Computed values

Al<sub>5</sub>InWO<sub>12</sub> (P1), +0.5% biaxial strain in the (001) plane | GGA-PBE | direction-averaged hole mass m<sub>h</sub> (harmonic mean) 3.202 m0 | strain energy 0.368 meV per atom | average of the two in-plane principal stresses (tension taken as positive) 1.383 GPa
ordered GeSe<sub>0.5</sub>Te<sub>0.5</sub> (Cm), -1% biaxial strain in the (010) plane | LDA | direction-averaged hole mass m<sub>h</sub> (harmonic mean) 0.087 m0 | strain energy 1.588 meV per atom | average of the two in-plane principal stresses (tension taken as positive) -1.131 GPa
TiSiC2 (R3m), -0.8% uniaxial strain along [0001] | GGA-PBE | direction-averaged hole mass m<sub>h</sub> (harmonic mean) 1.400 m0 | strain energy 0.774 meV per atom | longitudinal stress in uniaxial tension (+) or compression (−) -2.560 GPa
Ba2ZrTiO6 (P4/mmm) | RPBE (remark: doubtful) | direction-averaged hole mass m<sub>h</sub> (harmonic mean) 1.267 m0
SnO (Cmc2<sub>1</sub>) | GLLB-SC | direction-averaged hole mass m<sub>h</sub> (harmonic mean) 0.937 m0
Sb<sub>2</sub>Se<sub>2</sub>Te, sheet, +0.75% uniaxial strain in its plane, at right angles to a shortest lattice vector | r²SCAN+D4 (remark: doubtful) | direction-averaged hole mass m<sub>h</sub> (harmonic mean) 0.667 m0
LaPb<sub>2</sub>TaO<sub>6</sub> (C2/m) | GGA-PBEsol | direction-averaged hole mass m<sub>h</sub> (harmonic mean) 0.819 m0
MgSnP<sub>2</sub> (I-42d) | GGA-PBE | direction-averaged hole mass m<sub>h</sub> (harmonic mean) 0.254 m0
Y<sub>2</sub>HfSiO<sub>7</sub> (Cm) | PW91 (remark: doubtful) | direction-averaged hole mass m<sub>h</sub> (harmonic mean) 1.710 m0
Si<sub>2</sub>CO<sub>6</sub> (C2), +1% uniaxial strain along [010] | GGA-PBE | direction-averaged hole mass m<sub>h</sub> (harmonic mean) 2.671 m0 | strain energy 0.332 meV per atom | longitudinal stress in uniaxial tension (+) or compression (−) 1.285 GPa
Sn<sub>2</sub>TiS<sub>3</sub>Se<sub>3</sub> (P3m1) | rSCAN | direction-averaged hole mass m<sub>h</sub> (harmonic mean) 0.250 m0
PbCdS2O6 (Pm), -0.75% biaxial strain in the (001) plane | revPBE | direction-averaged hole mass m<sub>h</sub> (harmonic mean) 1.681 m0